Computed values

At the r2SCAN meta-GGA level, the 121Sb Mössbauer spectrum of Sc5Sb2As2 [Cmce] shows a Sb Mössbauer shift δ (w.r.t. InSb) of 1.43 mm/s, a quadrupole coupling eQV_zz at the Sb site of 2.83 mm/s, a V_zz at the Sb nucleus of -6.45 ×10²¹ V/m² and an asymmetry parameter η of the Sb EFG tensor of 0.68. According to r2SCAN meta-GGA, the 121Sb Mössbauer spectrum of SbScSe [No. 129] has a Sb Mössbauer shift δ (w.r.t. InSb) of -1.40 mm/s, a quadrupole coupling eQV_zz at the Sb site of 12.58 mm/s, a V_zz at the Sb nucleus of -28.7 ×10²¹ V/m² and an asymmetry parameter η of the Sb EFG tensor of 0.00. According to r2SCAN meta-GGA, the 121Sb Mössbauer spectrum of HfSSb [No. 12] has a Sb Mössbauer shift δ (w.r.t. InSb) of -0.82 mm/s, a quadrupole coupling eQV_zz at the Sb site of 10.81 mm/s, a V_zz at the Sb nucleus of -24.7 ×10²¹ V/m² and an asymmetry parameter η of the Sb EFG tensor of 0.73. At the r2SCAN meta-GGA level, the 121Sb Mössbauer spectrum of AgPdS₃Sb [No. 19] shows a Sb Mössbauer shift δ (w.r.t. InSb) of -4.63 mm/s, a quadrupole coupling eQV_zz at the Sb site of 12.29 mm/s, a V_zz at the Sb nucleus of -28.0 ×10²¹ V/m² and an asymmetry parameter η of the Sb EFG tensor of 0.45. At the r2SCAN meta-GGA level, the 121Sb Mössbauer spectrum of NaO₈P₂Sb [No. 12] shows a Sb Mössbauer shift δ (w.r.t. InSb) of 9.27 mm/s, a quadrupole coupling eQV_zz at the Sb site of -1.65 mm/s, a V_zz at the Sb nucleus of 3.77 ×10²¹ V/m² and an asymmetry parameter η of the Sb EFG tensor of 0.07. At the r2SCAN+rVV10 level, the 121Sb Mössbauer spectrum of Sr3AcSb2N [Immm] shows a Sb Mössbauer shift δ (w.r.t. InSb) of 1.50 mm/s, a quadrupole coupling eQV_zz at the Sb site of 2.49 mm/s, a V_zz at the Sb nucleus of -5.68 ×10²¹ V/m² and an asymmetry parameter η of the Sb EFG tensor of 0.22. According to r2SCAN+rVV10, the 121Sb Mössbauer spectrum of CsI₆SbSn [No. 149] has a Sb Mössbauer shift δ (w.r.t. InSb) of -8.58 mm/s, a quadrupole coupling eQV_zz at the Sb site of 0.16 mm/s, a V_zz at the Sb nucleus of -0.38 ×10²¹ V/m² and an asymmetry parameter η of the Sb EFG tensor of 0.00. According to r2SCAN+rVV10, the 121Sb Mössbauer spectrum of Sb₂Sc₃Te [No. 71] has a Sb Mössbauer shift δ (w.r.t. InSb) of 1.51 mm/s, a quadrupole coupling eQV_zz at the Sb site of -0.45 mm/s, a V_zz at the Sb nucleus of 1.03 ×10²¹ V/m² and an asymmetry parameter η of the Sb EFG tensor of 0.50. According to r2SCAN meta-GGA, the 121Sb Mössbauer spectrum of AlPd₈Sb₂ [No. 12] has a Sb Mössbauer shift δ (w.r.t. InSb) of 1.49 mm/s, a quadrupole coupling eQV_zz at the Sb site of -2.66 mm/s, a V_zz at the Sb nucleus of 6.07 ×10²¹ V/m² and an asymmetry parameter η of the Sb EFG tensor of 0.17. At the r2SCAN+rVV10 level, the 121Sb Mössbauer spectrum of Cl₃Sb [No. 62] shows a Sb Mössbauer shift δ (w.r.t. InSb) of -6.28 mm/s, a quadrupole coupling eQV_zz at the Sb site of 10.83 mm/s, a V_zz at the Sb nucleus of -24.7 ×10²¹ V/m² and an asymmetry parameter η of the Sb EFG tensor of 0.23. At the r2SCAN+rVV10 level, the 121Sb Mössbauer spectrum of Sr2AlSbTe5 [Cmc21] shows a Sb Mössbauer shift δ (w.r.t. InSb) of -6.70 mm/s, a quadrupole coupling eQV_zz at the Sb site of 2.85 mm/s, a V_zz at the Sb nucleus of -6.51 ×10²¹ V/m² and an asymmetry parameter η of the Sb EFG tensor of 0.15. According to r2SCAN meta-GGA, the 121Sb Mössbauer spectrum of Cs₂F₅Sb [No. 63] has a Sb Mössbauer shift δ (w.r.t. InSb) of -4.56 mm/s, a quadrupole coupling eQV_zz at the Sb site of 13.18 mm/s, a V_zz at the Sb nucleus of -30.1 ×10²¹ V/m² and an asymmetry parameter η of the Sb EFG tensor of 0.08. According to r2SCAN meta-GGA, the 121Sb Mössbauer spectrum of F₆HgSb [No. 132] has a Sb Mössbauer shift δ (w.r.t. InSb) of 9.30 mm/s, a quadrupole coupling eQV_zz at the Sb site of -0.55 mm/s, a V_zz at the Sb nucleus of 1.26 ×10²¹ V/m² and an asymmetry parameter η of the Sb EFG tensor of 0.15. According to r2SCAN meta-GGA, the 121Sb Mössbauer spectrum of AuSb [P63/mmc] has a Sb Mössbauer shift δ (w.r.t. InSb) of -3.17 mm/s, a quadrupole coupling eQV_zz at the Sb site of 0.45 mm/s, a V_zz at the Sb nucleus of -1.04 ×10²¹ V/m² and an asymmetry parameter η of the Sb EFG tensor of 0.00. According to r2SCAN+rVV10, the 121Sb Mössbauer spectrum of rock-salt HoSb has a Sb Mössbauer shift δ (w.r.t. InSb) of 1.50 mm/s and a quadrupole coupling eQV_zz at the Sb site of 0.00 mm/s. According to r2SCAN+rVV10, the 121Sb Mössbauer spectrum of CsSbSe₂ [No. 14] has a Sb Mössbauer shift δ (w.r.t. InSb) of -4.30 mm/s, a quadrupole coupling eQV_zz at the Sb site of 9.98 mm/s, a V_zz at the Sb nucleus of -22.8 ×10²¹ V/m² and an asymmetry parameter η of the Sb EFG tensor of 0.73. According to r2SCAN meta-GGA, the 121Sb Mössbauer spectrum of As₃Ni₂Sb [No. 6] has a Sb Mössbauer shift δ (w.r.t. InSb) of -0.82 mm/s, a quadrupole coupling eQV_zz at the Sb site of -4.23 mm/s, a V_zz at the Sb nucleus of 9.66 ×10²¹ V/m² and an asymmetry parameter η of the Sb EFG tensor of 0.92. At the r2SCAN+rVV10 level, the 121Sb Mössbauer spectrum of Bi₃In₁₂Sb [No. 123] shows a Sb Mössbauer shift δ (w.r.t. InSb) of -2.86 mm/s, a quadrupole coupling eQV_zz at the Sb site of -0.99 mm/s, a V_zz at the Sb nucleus of 2.25 ×10²¹ V/m² and an asymmetry parameter η of the Sb EFG tensor of 0.00. According to r2SCAN meta-GGA, the 121Sb Mössbauer spectrum of marcasite-type CoSb₂ has a Sb Mössbauer shift δ (w.r.t. InSb) of -0.36 mm/s, a quadrupole coupling eQV_zz at the Sb site of 8.77 mm/s, a V_zz at the Sb nucleus of -20.0 ×10²¹ V/m² and an asymmetry parameter η of the Sb EFG tensor of 0.33. According to r2SCAN+rVV10, the 121Sb Mössbauer spectrum of GaKRb₂Sb₂ [No. 72] has a Sb Mössbauer shift δ (w.r.t. InSb) of 0.56 mm/s, a quadrupole coupling eQV_zz at the Sb site of 11.48 mm/s, a V_zz at the Sb nucleus of -26.2 ×10²¹ V/m² and an asymmetry parameter η of the Sb EFG tensor of 0.34. According to r2SCAN+rVV10, the 121Sb Mössbauer spectrum of BiCsMg₄Sb₂ [No. 123] has a Sb Mössbauer shift δ (w.r.t. InSb) of 0.66 mm/s, a quadrupole coupling eQV_zz at the Sb site of 0.63 mm/s, a V_zz at the Sb nucleus of -1.43 ×10²¹ V/m² and an asymmetry parameter η of the Sb EFG tensor of 0.00. At the r2SCAN meta-GGA level, the 121Sb Mössbauer spectrum of Pd₉Sb₂Sn [No. 123] shows a Sb Mössbauer shift δ (w.r.t. InSb) of 0.53 mm/s, a quadrupole coupling eQV_zz at the Sb site of -0.67 mm/s, a V_zz at the Sb nucleus of 1.52 ×10²¹ V/m² and an asymmetry parameter η of the Sb EFG tensor of 0.00. According to r2SCAN+rVV10, the 121Sb Mössbauer spectrum of CdCs₂Sb₂Zn [No. 72] has a Sb Mössbauer shift δ (w.r.t. InSb) of 0.47 mm/s, a quadrupole coupling eQV_zz at the Sb site of 2.92 mm/s, a V_zz at the Sb nucleus of -6.67 ×10²¹ V/m² and an asymmetry parameter η of the Sb EFG tensor of 0.27. At the r2SCAN meta-GGA level, the 121Sb Mössbauer spectrum of FeO₆SbZn₂ [No. 11] shows a Sb Mössbauer shift δ (w.r.t. InSb) of 7.65 mm/s, a quadrupole coupling eQV_zz at the Sb site of -7.65 mm/s, a V_zz at the Sb nucleus of 17.4 ×10²¹ V/m² and an asymmetry parameter η of the Sb EFG tensor of 0.12. According to r2SCAN meta-GGA, the 121Sb Mössbauer spectrum of Li₂SbScSe₄ [No. 10] has a Sb Mössbauer shift δ (w.r.t. InSb) of -8.25 mm/s, a quadrupole coupling eQV_zz at the Sb site of -0.82 mm/s, a V_zz at the Sb nucleus of 1.88 ×10²¹ V/m² and an asymmetry parameter η of the Sb EFG tensor of 0.02. According to r2SCAN meta-GGA, the 121Sb Mössbauer spectrum of HfPSbZr [No. 186] has a Sb Mössbauer shift δ (w.r.t. InSb) of 1.44 mm/s, a quadrupole coupling eQV_zz at the Sb site of 1.82 mm/s, a V_zz at the Sb nucleus of -4.14 ×10²¹ V/m² and an asymmetry parameter η of the Sb EFG tensor of 0.00. At the r2SCAN meta-GGA level, the 121Sb Mössbauer spectrum of CSbTi₂ [No. 166] shows a Sb Mössbauer shift δ (w.r.t. InSb) of -0.42 mm/s, a quadrupole coupling eQV_zz at the Sb site of 12.14 mm/s, a V_zz at the Sb nucleus of -27.7 ×10²¹ V/m² and an asymmetry parameter η of the Sb EFG tensor of 0.00. At the r2SCAN+rVV10 level, the 121Sb Mössbauer spectrum of C₁₆H₁₉N₂Sb [No. 2] shows a Sb Mössbauer shift δ (w.r.t. InSb) of -1.87 mm/s, a quadrupole coupling eQV_zz at the Sb site of 17.33 mm/s, a V_zz at the Sb nucleus of -39.5 ×10²¹ V/m² and an asymmetry parameter η of the Sb EFG tensor of 0.23. According to r2SCAN meta-GGA, the 121Sb Mössbauer spectrum of CaF₂SbSr [No. 107] has a Sb Mössbauer shift δ (w.r.t. InSb) of -0.28 mm/s, a quadrupole coupling eQV_zz at the Sb site of 14.81 mm/s, a V_zz at the Sb nucleus of -33.8 ×10²¹ V/m² and an asymmetry parameter η of the Sb EFG tensor of 0.00. At the r2SCAN meta-GGA level, the 121Sb Mössbauer spectrum of LaPd₄Sb [No. 65] shows a Sb Mössbauer shift δ (w.r.t. InSb) of 2.58 mm/s, a quadrupole coupling eQV_zz at the Sb site of 2.34 mm/s, a V_zz at the Sb nucleus of -5.33 ×10²¹ V/m² and an asymmetry parameter η of the Sb EFG tensor of 0.65. At the r2SCAN+rVV10 level, the 121Sb Mössbauer spectrum of Cs₂I₅Sb [No. 107] shows a Sb Mössbauer shift δ (w.r.t. InSb) of -6.72 mm/s, a quadrupole coupling eQV_zz at the Sb site of 4.53 mm/s, a V_zz at the Sb nucleus of -10.3 ×10²¹ V/m² and an asymmetry parameter η of the Sb EFG tensor of 0.00. According to r2SCAN+rVV10, the 121Sb Mössbauer spectrum of In₃SbTe₆ [No. 11] has a Sb Mössbauer shift δ (w.r.t. InSb) of -5.10 mm/s, a quadrupole coupling eQV_zz at the Sb site of 7.20 mm/s, a V_zz at the Sb nucleus of -16.4 ×10²¹ V/m² and an asymmetry parameter η of the Sb EFG tensor of 0.06.